Simulation summary

With DFT-LDA, we obtain for magnesium metasilicate ilmenite a mean electron mass of 0.41 electron masses.
Calculations on an isolated sheet of 3R-moly disulfide (3 layers) with rev-vdW-DF2 (remark: doubtful) yield a mean electron mass of 0.47 electron masses.